With r2SCAN, we obtain for monoclinic Fe₃Co₇ (space group C2/m, monoclinic) a shear modulus μ of 110 GPa and an elastic modulus of 280 GPa.

With r²SCAN+rVV10, we obtain for tetragonal Dy₄InSe₃ (space group I4/mmm, tetragonal) a shear modulus μ of 46 GPa and an elastic modulus of 115 GPa.

With r2SCAN, we obtain for orthorhombic NbWSi (space group Pnma, orthorhombic) a shear modulus μ of 111 GPa and an elastic modulus of 287 GPa.

With r²SCAN+rVV10, we obtain for tetragonal Ca₃MgS₄ (space group P4/mmm, tetragonal) a shear modulus μ of 46 GPa and an elastic modulus of 112 GPa.

Calculations on tetragonal Sr₄Nb₃O₁₀ (space group I4/mmm, tetragonal) with r2SCAN yield a shear modulus μ of 78 GPa and an elastic modulus of 202 GPa.

Calculations on Hf2Ni (space group I4/mcm) with LDA yield a shear modulus μ of 22 GPa and an elastic modulus of 64 GPa.

With r2SCAN, we obtain for triclinic Sc₁₅ZrMo₈O₄₈ (space group P1, triclinic) a shear modulus μ of 85 GPa and an elastic modulus of 221 GPa.

Calculations on hexagonal PrNiSb (space group P6₃/mmc, hexagonal) with r2SCAN yield a shear modulus μ of 40 GPa and an elastic modulus of 104 GPa.

Calculations on trigonal NiCuAl (space group P3m1, trigonal) with r2SCAN yield a shear modulus μ of 49 GPa and an elastic modulus of 134 GPa.

With r2SCAN, we obtain for hexagonal LiNi₆Ga₆ (space group P6/mmm, hexagonal) a shear modulus μ of 71 GPa and an elastic modulus of 181 GPa.

Calculations on KMo2SbO8 (space group P-1) with r2SCAN yield a shear modulus μ of 19 GPa and an elastic modulus of 47 GPa.

With r2SCAN, we obtain for orthorhombic BaTm₂Te₄ (space group Pnma, orthorhombic) a shear modulus μ of 24 GPa and an elastic modulus of 61 GPa.

With r2SCAN, we obtain for YHfN2 (space group R-3m) a shear modulus μ of 158 GPa and an elastic modulus of 382 GPa.

With r2SCAN, we obtain for monoclinic CrHf₁₅O₃₂ (space group Cm, monoclinic) a shear modulus μ of 99 GPa and an elastic modulus of 263 GPa.

With r2SCAN, we obtain for monoclinic TbSe₂ (terbium diselenide) (space group P2₁/c, monoclinic) a shear modulus μ of 43 GPa and an elastic modulus of 109 GPa.

Calculations on orthorhombic K₂MgSe₂ (space group Ibam, orthorhombic) with r²SCAN+rVV10 yield a shear modulus μ of 10 GPa and an elastic modulus of 27 GPa.